r2SCAN+rVV10 predicts that BaLaSe$_{2}$F (P4/nmm) has a calculated energy gap of 0.53 eV. DFT-r2SCAN predicts that Y7Ir2Te2 (Imm2) has a calculated energy gap of 0.00 eV. DFT-HSE06 predicts that Cu3ReBr2F6 (C2/m) has a calculated energy gap of 0.20 eV. DFT-HSE06 gives C$_{15}$H$_{13}$ClO$_{5}$ (P$\bar{1}$) a calculated energy gap of 3.22 eV.